amorphous phase of HfAl2O5, reaction Hf-O + H2 → Hf-H + H-O of one molecule with one Hf-O bond, at one 1.93 Å bond picked for a low transition state, with the attacked Hf bonded to 7 O, and the leaving O to 2 Hf at an angle of 150° to the bond, at the transition state by r2SCAN+rVV10 (remark: a learned potential made the glass; the attacked bond doesn't fully break) → Bader effective charge of the Hf being attacked 2.55 e, Bader effective charge of the departing O atom -1.26 e, Bader charge on the attacking H atom of the molecule -0.49 e, Bader charge on the transferred H atom 0.51 e